DFT results

HSE06+D3 predicts that InAsTe₃ (#11) has a HSE06-BTE ratio of four-phonon to total scattering for heat-conducting modes at room temperature of 5.7 % and a phonon MFP at 50% of cumulative κL at room temperature from the HSE06 Boltzmann transport equation of 22.0 nm. HSE06+D3 gives Gd2SnI2 (P-3m1) (temperature: 300) a HSE06-BTE ratio of four-phonon to total scattering for heat-conducting modes at room temperature of 10.6 % and a phonon MFP at 50% of cumulative κL at room temperature from the HSE06 Boltzmann transport equation of 28.3 nm. HSE predicts that Y₅CuS₄ (#87) (temperature: 300) has a HSE06-BTE ratio of four-phonon to total scattering for heat-conducting modes at room temperature of 8.8 % and a phonon MFP at 50% of cumulative κL at room temperature from the HSE06 Boltzmann transport equation of 110.9 nm. HSE gives Gd3YO6 (R-3) (temperature: 300) a HSE06-BTE ratio of four-phonon to total scattering for heat-conducting modes at room temperature of 2.6 % and a phonon MFP at 50% of cumulative κL at room temperature from the HSE06 Boltzmann transport equation of 105.5 nm. HSE gives Sc₃GeN₂ (#194) (temperature: 300) a HSE06-BTE ratio of four-phonon to total scattering for heat-conducting modes at room temperature of 10.8 % and a phonon MFP at 50% of cumulative κL at room temperature from the HSE06 Boltzmann transport equation of 47.3 nm. HSE gives BiMg₂MnO₆ (#1) (temperature: 300) a HSE06-BTE ratio of four-phonon to total scattering for heat-conducting modes at room temperature of 5.0 % and a phonon MFP at 50% of cumulative κL at room temperature from the HSE06 Boltzmann transport equation of 62.1 nm. HSE predicts that nickel tungsten oxide (#13) (temperature: 300) has a HSE06-BTE ratio of four-phonon to total scattering for heat-conducting modes at room temperature of 3.8 % and a phonon MFP at 50% of cumulative κL at room temperature from the HSE06 Boltzmann transport equation of 30.4 nm. HSE gives Cd₂MnTe₃ (#44) (temperature: 300) a HSE06-BTE ratio of four-phonon to total scattering for heat-conducting modes at room temperature of 22.9 % and a phonon MFP at 50% of cumulative κL at room temperature from the HSE06 Boltzmann transport equation of 269.3 nm.